First-principles data

Task: estimate the PBEsol result for CdHgRu4P2 (Amm2, No. 38) (1 + 1 superlattice).
Answer: formation energy -0.25 eV per atom

Task: estimate the r²SCAN+D3(BJ) result for BiSeCl (P63mc).
Answer: elastic constant C44 9.76 GPa and Poisson's ratio (Hill average) 0.269

Q: What does MACE-MPA-0 (machine-learned potential) give for Sc4Ag2MgCu (Amm2, No. 38) (1 + 1 superlattice)?
A: The formation energy is -0.19 eV per atom.

Q: What does PBEsol give for AuInGeSe2S2 (C2) (3 + 3 superlattice)?
A: The density is 6.084 g/cm³, the mean distance to the nearest neighbour is 2.375 Å, the lattice constant a is 7.810 Å, the lattice constant b is 32.39 Å, the lattice constant c is 5.527 Å and the β of the conventional cell is 134.7 °.

Task: estimate the PBEsol+D3(BJ) result for Cs2BiSbTe4 (Pm) (2 + 2 superlattice) (remark: doubtful: it includes the strain energy of another functional's geometry).
Answer: formation energy -0.61 eV per atom

Task: estimate the r²SCAN result for Nb2Al3Pt3 (Pmmm, No. 47) (1 + 1 superlattice).
Answer: density of states within about 0.4 eV of the Fermi level 0.678 states/eV per atom

Q: What does BEEF-vdW give for InCrFBrCl (Pmmm) (1 + 1 superlattice)?
A: The density of states within about 0.4 eV of the Fermi level is 0.175 states/eV per atom, the spin polarisation near the Fermi level is 99.85 % and the largest spin moment on one atom is 3.700 μB.

Q: What does optB88-vdW give for K6OSe2 (P-3m1, No. 164)?
A: The electron effective mass is 0.30 electron masses.